First-principles data

formula  system  functional  z(103.3 fs) − z(0) for Si(OH) [Å]  z(128.52 fs) − z(0) for Si(OH) [Å]
Si₀.₅Ge₀.₅(100) with OH bound to the Si and H bound to the Ge of every dimer, alternately on either side of the row  recoil ejection of Si(OH) from the surface, kick along the outward normal to the group Si(OH) as a whole, which has 2 Si-Ge and 1 Si-Si bonds to the surface and whose Si lies 2.13 Å below the highest atom, 1.22 nm² cell at 0 K, one trajectory after a recoil of 8.098 eV  r2SCAN molecular dynamics  3.51  4.02